bare MgO(100) surface, surface Mg atom (bonded to 5 O, and to Cl of the adsorbate; 0.1 Å above the adsorbate-free surface's top heavy atom) beside intact adsorbed MoO2Cl2, coverage 0.71 per nm² by r²SCAN on r²SCAN+rVV10 geometries (remark: a bond of the surface opens) -> ground-state QTAIM charge of Mg 1.68 e, q_Bader(Mg) with the core hole (hole charge included) 2.27 e
InGaZnO4 (space group P2/m), Mg on Zn's site next to W on In's site, Ga and Zn ordered in rows, charge +3, on the In site with 6 O at 2.15 to 2.21 Å, atom: Mg with 5 O at 1.95 to 2.12 Å, part of the defect by r²SCAN -> Mg Bader charge q (ground state) 1.68 e
OH-terminated amorphous SiO2 (4.1 OH nm⁻²), Mg atom (bonded to 4 O of the surface) of the adsorbed product of the step O-H* + O-Mg(C5H5)* → (O)2Mg* + CpH (earlier: MgCp2 binds at O-H and loses Cp as CpH), coverage 0.69 per nm² by r²SCAN on r²SCAN+rVV10 geometries (remark: one small patch, and a learned potential made the glass; the surface is metastable, as it has a lower form; the product may have lower forms) -> ground-state QTAIM charge of Mg 1.71 e, q_Bader(Mg) with the core hole (hole charge included) 2.33 e, gain in QTAIM electron population of the adsorbate due to the core hole (exaggerates the charge transfer) 0.38